Simulation summary

We ran ωB97X-D3(BJ) on gaseous SnCpCl3⁻ (doublet, anion of: trichloro(cyclopentadienyl)tin) and found that its Cl-Sn-Cp angle (max.) is 137 °.